formula	space group	system	theory	remark	maximum zone-center phonon frequency (no LO-TO splitting) [cm⁻¹]
orthorhombic Cd2 Mg1 S4 Zn1	Pmmm	-	SevenNet-0 (machine-learned potential)	without LO-TO splitting	291
hexagonal Co1 Pd1	P-6m2	uniaxial strain ∥ [0001]: +1.5%	DFT-PBEsol	without LO-TO splitting	250